First-principles data

PET-OMAD-S (machine-learned potential) run on monoclinic In4AlN3As2 [Cm] finished: volume = 18 Å³/atom
PET-OMAD-S (machine-learned potential) run on W2Ge3 [C2/m] finished: volume = 17 Å³/atom